DFT results

Calculations on the W_Se + V_Se pair on opposite faces of a free-standing 2H-WSe$_2$ monolayer with dielectric-dependent range-separated hybrid r²SCAN (remark: such values missed their lab check) yield a transition level above valence band (+2/+1) of -0.20 eV, a transition level below conduction band (+2/+1) of 2.78 eV, a transition level relative to the vacuum level (+2/+1) of -5.97 eV, a transition level above valence band (+1/0) of 0.66 eV, a transition level below conduction band (+1/0) of 1.92 eV and a transition level relative to the vacuum level (+1/0) of -5.11 eV.
Calculations on an O atom (bonded to 2 In and 2 Zn; to 2 In and 1 Zn without the defect; 3.32 Å from the defect) at an O vacancy (charge +2; the missing O was bonded to 1 In and 3 Zn; nearest metals Zn at 1.8 Å, Zn at 2.4 Å, Zn at 2.5 Å, Zn at 2.9 Å and In at 3.2 Å) in amorphous 5:1:6 indium-gallium-zinc oxide with LAK on r²SCAN geometries (remark: such values missed their lab check; a learned potential made the glass) yield a quadrupole coupling C_Q of ¹⁷O of -2.26 MHz.
Calculations on gaseous ReO2Cl (name: chlorodioxorhenium) with B2GP-PLYP-D3(BJ)//ωB97X-D3(BJ) yield an electronic energy of the triplet relative to the singlet of 0.48 eV.
With rev-vdW-DF2, we obtain for the reaction CH3NC(CH3)NCH* + O* → CH3NC(CH3)NC* + OH* on Ru(0001) (remark: not checked against measurements) a reaction energy (each species adsorbed separately) of 0.61 eV.